Simulation summary

compound, space group, method, refractive index at 589 nm (across c), refractive index at 589 nm (along c)
AtLiO₃, #173, r²SCAN shifted to the HSE06 gap, 2.36, 2.18